Formula & System & Theory & Shortest H–W interatomic distance [Å] & QTAIM (Bader) atomic charge of the H solute [e] & Normal expansion relative to the clean grain boundary [Å] \\
\hline
H at the Σ3 (112)[1-10] symmetric tilt grain boundary (coherent twin) in bcc W & interstitial, 1.36 solute atoms per nm² & r2SCAN meta-GGA & 1.96 & -0.49 & 0.02 \\